DFT results

When α-PbO2-type GeO2 (Pbcn) (+3.6% shear strain between [001] and [010]) is calculated with DD-r2SCANH, the computed direct gap E$_{g}$,dir is 5.279 eV. Measurements on unstrained GeO2 (rutile, P42/mnm) find a band gap of 4.68 eV.